Computed values

fluorine substituting for oxygen in amorphous indium gallium zinc oxide (In:Ga:Zn = 2:3:1), at an O site originally bonded to Ga at 1.87 Å, In at 2.12 Å, In at 2.14 Å by HSE06 (relaxed in HSE06) (remark: a learned potential made the glass; not checked against measurements; one site in one model) -> Fermi level, counted upwards from the conduction band minimum, at which the ion takes two electrons and parts into a neutral O vacancy and a distant ion (charge +1) 0.28 eV
second transition state in the aqueous cleavage of the Ge-O bond of Ge(OH)3-OSiH3 (a cluster model of SiGe's oxide) by acid hydrolysis with H3O⁺, 4 further explicit waters, etchant at 1 mol/L, associative path; at this point: H transfer by ωB97M-V/SMD//B3LYP-D4 -> Ge(central)–O(leaving) Wiberg index 0.48, IAO net charge q(Ge) of the central atom 1.75 e, leaving-oxygen IAO charge -0.88 e
tetragonal P42/nmc ZrO$_{2}$ co-doped with Y on 3.12% of cation sites and Cl on 1.56% of anion sites, stress-free, one quasi-random Zr31YO63Cl cell by LDA (remark: not checked against measurements) -> minimum pseudocubic lattice parameter 5.064 Å, middle pseudocubic lattice parameter 5.067 Å, pseudocubic long-axis length 5.156 Å
amorphous In-Ga-Zn oxide (In:Ga:Zn = 2:1:1), In atom (with a share of the trapped electrons; neighbours O at 2.13, 2.16, 2.24 and 2.28 Å; nearest metal Zn at 2.85 Å; 1.81 Å from the defect) at an O vacancy (charge 0; the missing O was bonded to 3 In and 1 Zn; nearest metals In at 1.8 Å, Zn at 2.1 Å, In at 2.3 Å, In at 2.3 Å and Ga at 3.3 Å) by r²SCAN (remark: a learned potential made the glass) -> Δn$_{s}$ in the atomic sphere relative to the same atom without the defect 0.17
HfC (space group Fm-3m), dissolved W, rich limits set by the pure elements or spontaneous vacancies, ignoring other compounds by r²SCAN (remark: this method missed its lab check; this route is in doubt) -> activation energy for Hf-vacancy-mediated diffusion at equilibrium under Hf-rich conditions, referenced to the most stable site 13.69 eV, Q (V_Hf mechanism, equilibrium, C-rich, from the most stable site) 12.25 eV
Bi substituted at the W position in non-crystalline W$_{2}$C, mean over sites by r²SCAN (remark: not checked against measurements; a learned potential made the glass; some hops don't start from their lowest state; only 2 sites gave a value; sites were chosen for an easy hop of the host's atom) -> migration energy for exchange with a neighbouring W vacancy 0.40 eV
alpha-quartz silica, (Mg$_{Si}$–Na$_{i}$) defect complex, charge 0, spin 1/2, about C1 symmetry, nucleus: O with 2 Si at 1.62 Å, 4.82 Å from the atom with the most spin by PBEsol on HSE06 geometries -> a$_{iso}$(¹⁷O) -9.34 MHz, anisotropic ¹⁷O hyperfine coupling constant b (A∥ = a + 2b) -3.39 MHz, C$_{Q}$(¹⁷O) -4.96 MHz, N↑ − N↓ in the atom's Voronoi cell 0.021 electrons
β-silicon nitride, Tc$_{Si}$, charge -2, spin 1/2, about C1 symmetry, nucleus: Si with 4 N at 1.64 to 1.77 Å, 2.94 Å from the atom with the most spin by PBEsol on HSE06 geometries -> N↑ − N↓ in the atom's Voronoi cell 0.005 electrons
a Ga dangling bond (backed by three N) near the interface of Al2O3 on Al0.25Ga0.75N(0001), 0.9 Å into the Al0.25Ga0.75N from interface 1, the Ga face, (0001), of Al0.25Ga0.75N against Al2O3, total charge 0, reaction: Ga-H + NH3 → Ga-NH2 + H2 by HSE (remark: one path at one site in one model; an end point may not be fully relaxed; not checked against measurements) -> transition-state energy relative to the isolated neutral passivated site and gas-phase NH$_{3}$ 2.07 eV, product-state energy referenced to the isolated neutral passivated defect and gaseous NH$_{3}$ 1.43 eV
rutile germania, (As$_{Ge}$–N$_{O}$) defect complex, in its lowest form at each charge by HSE (remark: not checked against measurements) -> defect relaxation volume for q = 0 0.6 Å³, formation energy sensitivity to equibiaxial tensile strain in the (001) plane for the defect with charge 0, ∂E$_{form}$/∂ε -22 meV/%, strain derivative of the defect formation energy under uniaxial tension along [100], charge state 0 -6 meV/%
gaseous Hacac, name: acetylacetone (enol) by G0W0@ωB97X-D3(BJ)//ωB97X-D3(BJ) (remark: not checked against measurements) -> ionization energy of occupied level 15, counted from the highest, degenerate levels grouped 23.0 eV, ionization energy of occupied level 16, counted from the highest, degenerate levels grouped 24.2 eV, ionization energy of occupied level 17, counted from the highest, degenerate levels grouped 25.2 eV, ionization energy of occupied level 18, counted from the highest, degenerate levels grouped 31.6 eV, ionization energy of occupied level 19, counted from the highest, degenerate levels grouped 33.0 eV
bixbyite scandia, (N$_{O}$–V$_{Sc}$) defect complex, charge +2, on the Sc site with 6 O at 2.08 to 2.16 Å, atom: Sc with 5 O at 2.01 to 2.11 Å, 2.3 Å from the defect by r²SCAN ΔSCF (remark: such values missed their lab check, which had only other elements) -> scandium 2p core-electron binding energy minus its value at the same site in the defect-free lattice 0.48 eV, Sc 2p core-level binding energy shift relative to the average over Sc sites in the perfect crystal 0.45 eV, Sc 2p BE shift due to initial-state effects, relative to the same lattice site in the pristine bulk 0.51 eV, core-hole screening component of the scandium 2p XPS chemical shift vs. the same crystallographic site in the defect-free crystal -0.03 eV
bulk MnCl$_{2}$ crystal (space group R-3m), etch reaction MnCl2(s) + PEt3(g) → MnCl2(PEt3)(g) by ωB97M-V//r²SCAN+rVV10 (remark: only r2SCAN+rVV10 has a lab check's verdict) -> overall reaction energy per removed atom 1.22 eV
Ge4SeS3 (space group P-1), Ir on Ge's site, an ordered alloy, on the 2i site with 2 S + 1 Se neighbours at a mean 2.48 Å, with the pure elements as reservoirs by rev-vdW-DF2 with HSE06 band edges (remark: not checked against measurements) -> E$_{form}$ (E$_{F}$ at midgap) 1.31 eV, lowest-formation-energy charge state at midgap -1 e
β-ZrF$_{4}$(100) with one additional formula unit of ZrF$_{4}$, added Zr atom (originally bonded to 6 F) carrying 4 NMe2 (the surface has 4 F fewer), 1.54 nm² cell by r²SCAN+rVV10 (remark: a state may be metastable) -> net Bader charge on the Zr atom 2.45 e, total ligand charge from Bader analysis -1.99 e, outward displacement of the Zr atom 0.74 Å, bond length from the Zr atom to its nearest bonded surface atom 2.27 Å, N$_{b}$(Zr–surface), remaining 3
amorphous InGaZnO$_{4}$, O atom (bonded to 2 Ga and 1 Zn; 2.49 Å from the defect) at an O vacancy with one H 2.4 Å away (charge -1; as H on metal; the missing O was bonded to 3 In and 1 Ga; the metals nearest to the vacant site are Ga at 1.4 Å, In at 1.9 Å, In at 2.1 Å, In at 2.5 Å and Ga at 3.4 Å) by r²SCAN (remark: not checked against measurements; a learned potential made the glass; it may ionize in a larger cell; metals trap two of the electrons, and in HSE06 such forms are almost never as stable as charge +1; without the cell's charged background, about 0.2 eV higher per unit of positive charge; with the core hole its sign may differ) -> ΔE$_{B}$(O 1s, initial state) with respect to the pristine-film O average 0.07 eV, O 1s binding energy shift without final-state effects, relative to the same atom in the absence of the defect -0.44 eV